DFT results

ordered Rb₀.₅Na₃.₅CoO₃ (space group C2/m, no. 12) by PBE+U -> net moment 0.00 μB per atom
HgMnTe₂ (space group Pmmm, no. 47) by GGA-PBEsol -> net moment 0.00 μB per atom